r2SCAN+rVV10 run on tetragonal AlCu₂InTe₄ in #82 finished: magnetization M = 0.00 μB/atom
r2SCAN run on Sc2BiSe in P63/mmc finished: magnetization M = 0.00 μB/atom
LDA run on CTi₂Zn MAX phase finished: magnetization M = 0.00 μB/atom
r2SCAN run on orthorhombic GeS₂Sc₄ in #63 finished: magnetization M = 0.00 μB/atom